formula & symmetry & method & result \\
\hline
La3Pd & Pnma & DFT (r2SCAN) & interband contribution to ε$_2$ at 0.5 eV 104; interband contribution to ε$_2$ at 0.75 eV 70; interband contribution to ε$_2$ at 1 eV 50; interband contribution to ε$_2$ at 1.25 eV 40; interband contribution to ε$_2$ at 1.5 eV 31; interband contribution to ε$_2$ at 2 eV 17 \\
Y$_2$Se$_3$ & Fddd, No. 70 & r2SCAN+rVV10 & C44 23.2 GPa; C55 37.1 GPa; C66 25.8 GPa \\
AlZn$_2$Ir$_2$NiTi$_3$ & Amm2, No. 38 & DFT (r2SCAN) & Fermi-level DOS including spin-orbit effects 0.64 per eV per atom; cohesive energy E$_c$ including the spin-orbit interaction 4.87 eV atom⁻¹ \\
GaRh$_4$Ca$_2$Ge$_3$ & P$\bar{4}$m2, No. 115 & DFT (r2SCAN) & volume per atom 17.8 Å3/atom \\
Y$_3$WO$_9$B & P6$_3$, No. 173 & DFT (r2SCAN) & cohesive energy E$_c$ including the spin-orbit interaction 7.01 eV atom⁻¹ \\
Cr$_2$SmLaO$_8$ & I$\bar{4}$m2, No. 119 & r2SCAN+U & T$_C$ without 4f moments 24 K; magnetic ordering temperature in the mean-field approximation with 4f moments omitted 34 K; Curie–Weiss temperature excluding 4f moments -42 K; magnon band width 18 meV \\
C$_4$H$_{10}$N$_2$S & P2$_1$/c, No. 14 & r2SCAN+rVV10 & m$_e$* (DOS) 8.8 m_0; conduction band effective density of states N$_c$ at 300 K 6.6e+20 per cm³; CB1–CB2 separation 0.00 eV; effective hole mass 2.6 m_0; density of states effective mass of holes 4.0 m_0; 300 K effective density of valence-band states N$_V$ 2e+20 per cm³ \\
MoNpNiO$_6$ & P$\bar{3}$1c, No. 163 & hybrid DFT (HSE06) & theoretical minimum direct energy gap 1.18 eV \\
PdNi$_2$Cr & P4/mmm, No. 123 & DFT (r2SCAN) & colour parameter L* 81; redness (a*) 1; color parameter b* 7; colour coordinate C* (CIELAB) 7 \\
Ni$_2$Y$_5$Te$_2$ & Cmcm, No. 63 & r2SCAN+rVV10 & Ni–Ni nearest-neighbor distance 2.44 Å; d$_{NN}$(Y–Ni) 2.84 Å; d$_{NN}$(Y–Te) 3.13 Å \\
BaPaNbO6 & P-31c & DFT (r2SCAN) & mean Bader atomic volume of barium 26.4 Å3; mean Bader atomic volume of protactinium 16.4 Å3; mean Bader atomic volume of niobium 9.1 Å3; mean Bader atomic volume of oxygen 17.1 Å3 \\
SnHgCu$_2$Te$_2$Se$_2$ & Fmm2, No. 42 & r2SCAN+rVV10 & colour parameter L* 63; redness (a*) 0.00; color parameter b* 1; colour coordinate C* (CIELAB) 1 \\
C4H10Cl2GaN & P21/c & r2SCAN+rVV10 shifted to the HSE06 gap & energy at which direct absorption first reaches 1 per micrometre 6.43 eV; theoretical absorption onset energy minus bandgap 0.25 eV; energy at which direct absorption first reaches 10 per micrometre 6.78 eV; 589 nm absorption coefficient due to k-conserving transitions 0.00 per μm; η$_{max}$ of an ideal 0.5 μm thick solar cell (direct transitions only) 0.0 % \\
Cr$_8$MoTa$_3$ & P3m1, No. 156 & DFT (r2SCAN) & E$_f$ 0.14 eV atom⁻¹ \\
Au$_4$PtMn$_2$ & C2/m, No. 12 & DFT (r2SCAN) & net magnetization 1.26 Bohr magnetons per atom \\
Ca6SbAs3 & Cmc21 & r2SCAN+rVV10 & electric field gradient (EFG) V$_{zz}$ at antimony nuclei 14.7 ×10²¹ V/m²; EFG asymmetry parameter η at the Sb site 0.62; magnitude of C$_Q$(Sb) 193 MHz; highest Sb NQR frequency 54.4 MHz \\